Sn8Ni6Co3Ti8Li3 [R3m], temperature: 600, bands: hse06, doping: 21; Boltzmann transport with scattering in proportion to the density of states (r2SCAN's bands fitted to HSE06's, with spin-orbit coupling); Seebeck coefficient at 600 K and an electron concentration of 10²¹ cm⁻³ with a scattering rate proportional to the density of states: -120 μV K⁻¹; thermopower at 600 K for hole doping of 10²¹ cm⁻³ in the DOS scattering model: 105 μV K⁻¹